Computed values

HSE06 run on tetragonal As4SiSnZn2 (space group No. 121), under biaxial strain of +0.8% in the (001) plane finished: lowest zone-center optical phonon frequency (negative if imaginary) = 72.31 1/cm